Q: What does DFT (r2SCAN) give for Cs4NiPtAs4 (C2/m)?
A: The bulk elastic modulus is 20 GPa.

Task: estimate the DFT (r2SCAN) result for a (1 0 -1) slab of NaAgAl2(CO3)2(OH)4 (C2/m).
Answer: surface formation energy 0.4 J m-2

Task: estimate the the study of doping limits (r2SCAN+rVV10, against HSE06's band edges) result for MgAl2Se4 (I-4).
Answer: p-type pinning level E_pin − E_VBM 1.09 eV and CBM energy minus n-type Fermi-level pinning energy 0.58 eV

Task: estimate the DFT (r2SCAN) result for MnCo (P4/mmm).
Answer: modulus of rigidity (G) 90 GPa and Young's modulus (Y) 221 GPa

Q: What does DFT (r2SCAN) give for CuF3 (Fd-3m)?
A: The density is 3.25 g cm⁻³, the ΔE vs. competing phases is 26 meV atom⁻¹ and the cohesive energy is 3.27 eV atom⁻¹.

Q: What does r2SCAN+rVV10 give for GeNb4Se8 (R3m)?
A: The cell volume per atom is 22 Å3/atom.

Task: estimate the DFT (r2SCAN) result for Ba16O15(O2) (I4/mmm).
Answer: density 5.92 g cm⁻³, ΔE vs. competing phases 10 meV atom⁻¹ and cohesive energy 5.14 eV atom⁻¹

Q: What does HSE06 (on a learned potential's structures, which DFT didn't relax again where its forces were small, with any size correction from that potential's own relaxations, and in HSE06's lattice) give for GaAl2RhO6 (R3) (ion: Cu, by: interstitial, directions: 1)?
A: The HSE06 migration barrier of interstitial Cu along the lowest-energy path is 1.53 eV.

Q: What does DFT (r2SCAN) give for Rh3Ir5 (P4/mmm)?
A: The modulus of rigidity (G) is 209 GPa and the Young's modulus (Y) is 521 GPa.

Task: estimate the RPBE result for a (10-11) slab of Hf2Ti (P-6m2) (slab: large).
Answer: DFT-RPBE adsorption energy E_ads of Cl -2.40 eV, ΔE_ads(OH) at the RPBE level -2.08 eV and RPBE adsorption energy of Cl relative to that of OH -0.32 eV

Task: estimate the r2SCAN+U result for Ba4Fe3V(SO4)8 (P-1).
Answer: cell volume per atom 14 Å3/atom

Task: estimate the r2SCAN+rVV10 result for MgIn8 (I4/mmm).
Answer: magnetic moment 0.0 μ_B/atom

Q: What does hybrid DFT (HSE06) give for SrSn2O3 (Ibca)?
A: The magnetic moment is 0.0 μ_B/atom.

Q: What does DFT (r2SCAN) give for BaLaScIrSiO3 (P4/nmm)?
A: The magnetic moment is 0.0 μ_B/atom.

Q: What does r2SCAN+rVV10 give for Bi2BeTaVO9 (Cm)?
A: The modulus of rigidity (G) is 53 GPa and the Young's modulus (Y) is 143 GPa.

Q: What does DFT (r2SCAN) give for a (2 -3 2) slab of KTlAl2As4S10 (P1) (remark: perhaps lowered by a distortion)?
A: The surface formation energy is 0.3 J m-2.

Q: What does r2SCAN+rVV10 give for the (116) surface of Zn3In3As4Te2 (P-4m2)?
A: The vacuum work function is 5.4 eV.

Task: estimate the DFT (r2SCAN) result for the (103) surface of MgNiIr5CdB2 (P2/m) (no spin).
Answer: surface formation energy 2.1 J m-2

Q: What does hybrid DFT (HSE06) give for Hg4SeS3 (P-43m)?
A: The ΔH_f is -0.3 eV atom⁻¹.

Q: What does DFT (r2SCAN) give for Ta2CSe (P-3m1)?
A: The cell volume per atom is 16 Å3/atom.

Q: What does DFT (r2SCAN) give for a (1 1 1) slab of C49 TiGe2?
A: The surface formation energy is 1.1 J m-2.

Task: estimate the DFT (r2SCAN) result for TcSi2 (I4/mmm).
Answer: cell volume per atom 13 Å3/atom

Task: estimate the DFT (PBEsol) result for Ba31YO31N (C2/m).
Answer: cell volume per atom 21 Å3/atom

Q: What does DFT (r2SCAN) give for SrAl3 (P63/mmc)?
A: The ΔH_f is -0.2 eV atom⁻¹.